Formula	Space group	Case	Theory	Mean distance to the nearest neighbour [Å]	Shortest distance from Si to its first shell of neighbours [Å]	Longest distance from Si to its first shell of neighbours [Å]
GeO<sub>7</sub>Sc<sub>2</sub>Si	#8	biaxially strained by +2.4% in the (010) plane, cell otherwise fixed	PBE	1.783	1.634	1.682